Computed values

Task: estimate the r2SCAN result for orthorhombic LaN₂Sc (space group Cmmm).
Answer: formation energy -1.60 eV atom⁻¹